Task: estimate the r2SCAN meta-GGA result for tetragonal CrPdAu₂ (P4/mmm).
Answer: volume 16 Å³ per atom